When 1L-SnO/1L-phosphorene is calculated with r2SCAN+rVV10 with HSE06 band edges, the ΔEc (top layer relative to the bottom layer) is 1.60 eV.